DFT results

BeAs₂O₆ [No. 136] by r²SCAN → formation energy -1.6 eV/atom
EuTa₂WS₆ [No. 174] by r²SCAN → formation energy -1.4 eV/atom
VNiH₃ [No. 63], treated as non-magnetic by r²SCAN → formation energy -0.1 eV/atom
BaYbMg₃F₁₀ [No. 14] by r²SCAN → formation energy -3.9 eV/atom
AgZn₂AlO₄ [No. 121] by HSE06 → formation energy -1.7 eV/atom
Cs₂SrVO₄ [No. 11] by r2SCAN+U → formation energy -2.4 eV/atom
pyrochlore Lu₂V₂O₇ [No. 227] by r2SCAN+U → formation energy -3.2 eV/atom
MgZr₄N₆ [No. 12] by GGA-PBEsol → formation energy -1.6 eV/atom
YGeO2(AsO4) [P21/m] by r²SCAN → formation energy -2.2 eV/atom
AuGaO₂ [No. 166] by HSE06 → formation energy -1.2 eV/atom
Na₃IrB [No. 129] by r²SCAN → formation energy -0.2 eV/atom
LaThSbSiO4 [Pbcm] by r²SCAN → formation energy -3.0 eV/atom